compound & space group & theory & remark & E$_{mix}$ (ref. ScAlO$_{3}$ and ScInO$_{3}$, both Pnma) [meV/atom] \\
\hline
AlInO$_{6}$Sc$_{2}$ & No. 14 & r2SCAN meta-GGA & doubtful: the cell and its end members may not have kept one structure & 21.64 \\